{"formula": "bare TiN (100) substrate", "case": "Mo atom (bonded to O and 4 Cl, and to N of the surface) of intact adsorbed MoOCl4, surface coverage 0.86 nm⁻²", "xc": "r²SCAN ΔSCF on r²SCAN+rVV10 geometries", "remark": "not checked against measurements; partly dissociated, with a bond stretched by over 18%; may be in another magnetic state; less sure for a transition metal in a compound", "work-function-corrected Mo 3d5/2 binding-energy shift (φ of the adsorbate-free surface added) relative to Mo coordinated by O and 4 Cl in the free MoOCl₄ molecule [eV]": -8.82, "initial-state part of the Mo 3d5/2 shift (relative to Mo bonded to O and 4 Cl in gaseous MoOCl4, after adding the adsorbate-free surface's work function) [eV]": -5.01, "final-state (screening) part of the Mo 3d5/2 shift (relative to Mo bonded to O and 4 Cl in gaseous MoOCl4, after adding the adsorbate-free surface's work function) [eV]": -3.81}